Calculated properties

Crystal	Case	Method	Remark	(+2/+1) charge transition level above the VBM of amorphous Al2O3 [eV]
O_i near the a-Al2O3/a-SiO2 interface	site in a-Al2O3 at 5.5 Å from interface no. 2, bound to 1 O in the +2 state and to 2 Al in the -2 state	TASK	one site in one model; one charge is only metastable; the glass itself may hold the carrier; includes a wider rearrangement of the stack; not converged with the cell's size; an unsure charge correction; the same calculation in HSE06 missed its lab check	-0.26